Calculations on Ag₃Ni₂La (P6/mmm) with DFT (r2SCAN) yield an average volume per atom of 18.1 A^3/atom.
Calculations on YMo2Fe2 (I4/mmm) with DFT (r2SCAN) yield an average volume per atom of 16.9 A^3/atom.
Calculations on Tl₂CsBS₃ (P2₁/m) with r2SCAN+rVV10 yield an average volume per atom of 27.5 A^3/atom.
Calculations on In₃AgCa₆ (P2₁/m) with DFT (r2SCAN) yield an average volume per atom of 29.5 A^3/atom.
With DFT (r2SCAN), we obtain for Sn₂PtLa₂ (C2/m) an average volume per atom of 27.5 A^3/atom.
With DFT (r2SCAN), we obtain for HfAg₂CsF₈ (C2/m) an average volume per atom of 18.8 A^3/atom.
With DFT (r2SCAN), we obtain for Ga₁₆Ni₇Hf₆ (Fm-3m) an average volume per atom of 14.7 A^3/atom.
With DFT (r2SCAN), we obtain for Mg3MnPd4 (P4/mmm) an average volume per atom of 15.5 A^3/atom.
With DFT (r2SCAN), we obtain for V₄GeC₂P (P-6m2) an average volume per atom of 11.4 A^3/atom.
Calculations on MnCu₂S₃ (Fdd2) with DFT (r2SCAN) yield an average volume per atom of 18.2 A^3/atom.
With r2SCAN+rVV10, we obtain for FrIBr₆ (C2/m) an average volume per atom of 39.4 A^3/atom.
With DFT (r2SCAN), we obtain for Cu₁₂GeSi₃ (P4/mmm) an average volume per atom of 11.8 A^3/atom.
With r2SCAN+rVV10, we obtain for PuY₃Tl₄Te₈ (R-3m) an average volume per atom of 34.4 A^3/atom.
Calculations on AlIr₃La₂ (R-3m) with DFT (r2SCAN) yield an average volume per atom of 19.2 A^3/atom.
With r2SCAN+rVV10, we obtain for K3La2PmTe6 (C2/m) an average volume per atom of 37.7 A^3/atom.
With DFT (r2SCAN), we obtain for Zn₂MnH₅ (Imm2) an average volume per atom of 7.9 A^3/atom.
With r2SCAN+rVV10, we obtain for Au₄Sr₃Sb₂ (C2/m) an average volume per atom of 26.7 A^3/atom.
With DFT (r2SCAN), we obtain for Sn₂Rh₂Ba (I4/mmm) an average volume per atom of 24.3 A^3/atom.
Calculations on SnMoNb₁₄ (P4/mmm) with DFT (r2SCAN) yield an average volume per atom of 18.1 A^3/atom.
With r2SCAN+rVV10, we obtain for Cs2Sc2PaS6 (C2/m) an average volume per atom of 28.9 A^3/atom.
With DFT (r2SCAN), we obtain for Zr2Ta3Si4 (P21/c) an average volume per atom of 16.5 A^3/atom.
With DFT (r2SCAN), we obtain for Sc4Co3In (P4/mmm) an average volume per atom of 17.4 A^3/atom.
With r2SCAN+rVV10, we obtain for Cs3Pm2DySe6 (C2/m) an average volume per atom of 33.0 A^3/atom.
With DFT (r2SCAN), we obtain for UNi₂Rb₂S₄ (C2/m) an average volume per atom of 22.9 A^3/atom.
With DFT (r2SCAN), we obtain for TlGd(PO4)2 (I-4m2) an average volume per atom of 12.2 A^3/atom.
With DFT (r2SCAN), we obtain for Sc4IrPd2 (R-3m) an average volume per atom of 19.4 A^3/atom.
Calculations on SnZrRa₂O₆ (Fm-3m) with DFT (r2SCAN) yield an average volume per atom of 14.9 A^3/atom.
Calculations on ZnMg₃Sr₆ (P2₁/m) with DFT (r2SCAN) yield an average volume per atom of 38.9 A^3/atom.
Calculations on CdHgNaF₆ (Pc) with DFT (r2SCAN) yield an average volume per atom of 13.5 A^3/atom.
Calculations on Sc5ZrCu4 (P4/mmm) with DFT (r2SCAN) yield an average volume per atom of 18.3 A^3/atom.
With r2SCAN+rVV10, we obtain for SnRb₂Te₂S (P-1) an average volume per atom of 39.8 A^3/atom.
With r2SCAN+rVV10, we obtain for C₁₀H₈Cl₄O₆Pb (C2/c) an average volume per atom of 13.7 A^3/atom.